1. SnGe3Si3C (Pm): DFT (r2SCAN) energy of mixing from Ge4Si3C and Sn4Si3C in the R3m structure -19.20 meV/atom
2. Sn2Ge2Si3C (Pm): SG4 (remark: doubtful: it includes the strain energy of another functional's geometry) energy of mixing from Ge4Si3C and Sn4Si3C in the R3m structure 22.29 meV/atom